O-WCl4*-bearing amorphous SiO2 surface with 4.1 OH per nm², made by O-H* + WCl5 → O-WCl4* + HCl, reaction WCl4* + H2 → WHCl3* + HCl, supercell area 1.45 nm², p_gas = 10 Pa; transition-state theory on rev-vdW-DF2//r2SCAN+rVV10 (remark: not checked against measurements; one patch of a glass that a learned potential made; the precursor's own reaction is doubtful; the saddle may be that of another motion; the slab has a lower form); Arrhenius E_a of the reaction from the adsorbed state at 250 °C 0.93 eV; log10 of the first-order rate constant for reaction of the adsorbed species, in s⁻¹, at 250 °C 2.4; base-10 logarithm of the reverse rate coefficient in s⁻¹ at 250 °C 12.7; log10 γ (γ = reaction probability per collision) at 250 °C -11.7
Ru(0001), with a full layer of H in fcc hollows, reaction Hf(MeCp)2Me(OMe) → C14H19HfO* + H* (by C-H scission; Hf(MeCp)2Me(OMe) = methoxo(methyl)bis(methylcyclopentadienyl)hafnium), 1.01 nm² cell, gas at 10 Pa; transition-state theory on r2SCAN+rVV10 (remark: this method missed its lab check on sticking probabilities; another reaction may be faster; crowded by its periodic images); Arrhenius E_a of the reaction from the adsorbed state at 250 °C 1.51 eV; log10 of the forward prefactor in s⁻¹ at 250 °C, with the adsorbed state as the initial state 12.8; log10 of the first-order rate constant for reaction of the adsorbed species, in s⁻¹, at 250 °C -1.7
amorphous HfO2 with 6.7 OH per nm², reaction [C8H17O3P]H* + HfCp(NMe2)3 → [C8H17O3P]Hf(C5H5)(NMe2)2* + HNMe2 (HfCp(NMe2)3 = (cyclopentadienyl)tris(dimethylamido)hafnium) at a full inhibitor layer of octylphosphonic acid (bound by OctPO3H2 + OH* → PC8H17O3* + H* + H2O; 5.0 per nm²), less one molecule per cell,, 1.19 nm² cell, gas at 10 Pa; transition-state theory on HSE06-D3(BJ)//r2SCAN+rVV10 (remark: not checked against measurements; from a constrained structure, not a true saddle; one patch of a glass that a learned potential made; the reference layer relaxed to a lower form; with estimated vibrations); Arrhenius E_a of the reaction from the adsorbed state at 250 °C 5.04 eV; log10 of the first-order rate constant for reaction of the adsorbed species, in s⁻¹, at 250 °C -40.4; log10 γ (γ = reaction probability per collision) at 250 °C -53.5
wurtzite CoO(0001) with 5.7 bridging OH per nm² (a model of cobalt's native oxide), reaction [C4H9S]* + Ru(tmm)(CO)3 → [C4H9S]Ru(tmm)(CO)2* + CO (Ru(tmm)(CO)3 = tricarbonyl(trimethylenemethane)ruthenium) at a full inhibitor layer of butanethiol (bound by BuSH + OH* → C4H9S* + H2O; 5.7 per nm²), 1.40 nm² cell, gas at 10 Pa; transition-state theory on r2SCAN+rVV10 (remark: not checked against measurements; from a constrained structure, not a true saddle; with estimated vibrations); Arrhenius E_a of the reaction from the adsorbed state at 250 °C 6.27 eV; log10 of the forward prefactor in s⁻¹ at 250 °C, with the adsorbed state as the initial state 13.0; log10 of the first-order rate constant for reaction of the adsorbed species, in s⁻¹, at 250 °C -47.3; log10 γ (γ = reaction probability per collision) at 250 °C -62.4
bare W(110), reaction [C4H7O]* + MoF6 → F* + [C4H7O]MoF5* at a full inhibitor layer of butanal (bound by butanal → C4H7O* + ½ H2; 4.0 per nm²), 1.48 nm² cell, gas at 10 Pa; transition-state theory on rev-vdW-DF2//r2SCAN+rVV10 (remark: not checked against measurements; from a constrained structure, not a true saddle; the adsorbed precursor is ionized, so this holds only at about one per cell; the top may be a constrained point on the way into the layer; with estimated vibrations); Arrhenius E_a of the reaction from the adsorbed state at 400 °C 0.79 eV; log10 of the first-order rate constant for reaction of the adsorbed species, in s⁻¹, at 400 °C 6.1; base-10 logarithm of the per-site forward rate in s⁻¹ at 400 °C, assuming no reverse reaction 0.5
Si0.5Ge0.5(100)-(2×1), with one H on each dimer atom, reaction Ge-H* + Ru(tmm)(CO)3 → Ge-Ru(CO)3(tmm·H)* (Ru(tmm)(CO)3 = tricarbonyl(trimethylenemethane)ruthenium), 1.22 nm² cell, gas at 10 Pa; transition-state theory on HSE06-D3(BJ)//r2SCAN+rVV10 (remark: r2SCAN+rVV10 missed its lab check on sticking probabilities; a higher saddle may lie on the way; an unconfirmed saddle; from a constrained structure, not a true saddle; one random arrangement of the alloy); Arrhenius E_a of the reaction from the adsorbed state at 250 °C 1.56 eV; log10 of the first-order rate constant for reaction of the adsorbed species, in s⁻¹, at 250 °C -1.7; base-10 logarithm of the reverse rate coefficient in s⁻¹ at 250 °C -7.2; log10 γ (γ = reaction probability per collision) at 250 °C -14.3
hydroxylated monoclinic ZrO2(-111), with 4.5 bridging OH per nm², reaction O-H* + MoO2Cl2 → O-MoO2Cl* + HCl at a full inhibitor layer of butanethiol (bound by BuSH + OH* → C4H9S* + H2O; 3.0 per nm²), 1.33 nm² cell, gas at 10 Pa; transition-state theory on ωB97M-V//r2SCAN+rVV10 (remark: not checked against measurements; from a constrained structure, not a true saddle; the products lie above the transition state; with estimated vibrations); Arrhenius E_a of the reaction from the adsorbed state at 400 °C 1.37 eV; log10 of the first-order rate constant for reaction of the adsorbed species, in s⁻¹, at 400 °C 2.9; log10 γ (γ = reaction probability per collision) at 400 °C -0.3
bare (100) face of TiN, reaction Co(CO)3(NO) → O* + C3CoNO3* at a full inhibitor layer of butanethiol (bound by BuSH → C4H9S* + ½ H2; 5.6 per nm²), supercell area 1.78 nm², p_gas = 10 Pa; transition-state theory on optB88-vdW//r2SCAN+rVV10 (remark: not checked against measurements; a higher saddle may lie on the way; an unconfirmed saddle; its electronic state is in doubt; the inhibitors move aside, over an unknown barrier; the reference layer relaxed to a lower form; with estimated vibrations); Arrhenius E_a of the reaction from the adsorbed state at 250 °C 2.55 eV; log10 of the first-order rate constant for reaction of the adsorbed species, in s⁻¹, at 250 °C -13.9